Simulation summary

Formula & Symmetry & System & Functional & Remark & Result & observed \\
\hline
CuPtSbS$_2$ & Cmc2$_1$, No. 36 & - & r²SCAN+rVV10 & - & magnetic moment per atom 0.00 μ_B/atom & - \\
Ta$_3$MnFe$_8$ (0001) surface & R3m, No. 160 & - & RPBE & - & DFT (RPBE) adsorption energy for O* -1.58 eV; DFT (RPBE) adsorption energy for C* 1.67 eV; carbon adsorption energy minus oxygen adsorption energy calculated with the RPBE functional 3.25 eV & - \\
ZrIn$_3$ (112) surface & I4/mmm, No. 139 & - & RPA, on RPBE's structures & - & adsorption energy of CO in the random phase approximation -1.12 eV & - \\
Ba$_{15}$PbO$_4$F$_{24}$ (24-1) surface & Cm, No. 8 & - & r2SCAN meta-GGA & - & surface energy γ 0.36 J/m^2 & - \\
Ba$_4$P$_2$O (010) surface & Cmce, No. 64 & - & r²SCAN+rVV10 & about 0.7 eV less on a face of like energy; the crystal distorts in a learned potential & electron affinity E$_{ea}$ calculated with a semilocal XC functional 1.98 eV; ionization potential (semilocal DFT) 3.18 eV & - \\
La18Mn8AlSb36 & C2 & - & r2SCAN meta-GGA & - & mean atomic volume 29.7 Å3/atom & - \\
NH$_4$NO$_3$ & P-42$_1$m, No. 113 & - & r²SCAN+rVV10 & - & ΔH$_f$ -0.56 eV atom⁻¹ & formation enthalpy -363 kJ/mol (II, 291 K) \\
V8CN8 & P-6m2 & no spin & r2SCAN meta-GGA & - & mean atomic volume 8.3 Å3/atom & - \\